crystal & case & method & remark & isotropic ¹¹⁹Sn hyperfine coupling constant A$_{iso}$ [MHz] & anisotropic ¹¹⁹Sn hyperfine coupling constant b (A∥ = a + 2b) [MHz] \\
\hline
rutile O$_{2}$Sn & ($\mathrm{In_{Sn}}$ + $\mathrm{Nb_{Sn}}$) complex, charge +1, spin 1/2, about Cs symmetry, nucleus: Sn with 6 O at 2.05 to 2.11 Å, 4.9 Å from the atom with the most spin, mean of 2 alike & r2SCAN on HSE06 geometries & the isotropic part lacks core polarization & 23.6 & -0.37 \\